With DFT (r2SCAN), we obtain for cubic Pd16S7 (I-43m, #217) a mass density of 8.82 g/cm3, an energy relative to competing phases of -3 meV/atom, an E_coh of 4.07 eV per atom and a DOS at EF of 0.68 per eV per atom.
With Boltzmann equation in r2SCAN+U, we obtain for tetragonal Ni2O4Zn (I41/a, #88) a relative contribution of phonon coherences to the lattice thermal conductivity at 300 K (BTE, r2SCAN+U) of 1.68 % and a mean phonon Γ/ω at 300 K (r2SCAN+U BTE) of 1.05 %.